Crystal & Case & Method & Remark & Electron energy at which the ionization cross section peaks [eV] \\
\hline
gaseous Sn(dmamp)2 & name: bis(1-dimethylamino-2-methyl-2-propoxo)tin & binary-encounter-Bethe (BEB) theory on G0W0 levels//ωB97X-D3(BJ) & not checked against measurements & 73 \\
gaseous PbMe4 & name: tetramethyllead & binary-encounter-Bethe (BEB) theory on G0W0 levels//ωB97X-D3(BJ) & not checked against measurements; too low, as an outer core shell is left out & 66 \\
gaseous BH3(CO) & name: carbonyltrihydridoboron & binary-encounter-Bethe (BEB) theory on G0W0 levels//ωB97X-D3(BJ) & not checked against measurements & 78 \\
gaseous Sb(CF3)3 & name: tris(trifluoromethyl)antimony & binary-encounter-Bethe (BEB) theory on G0W0 levels//ωB97X-D3(BJ) & not checked against measurements & 110 \\